compound & space group & theory & DD-r²SCANH direct–fundamental gap difference E$_{g}$,dir − E$_{g}$ [eV] \\
\hline
KBaBiWO$_{6}$ & R3 & DD-r2SCANH with spin-orbit coupling & 0.02 \\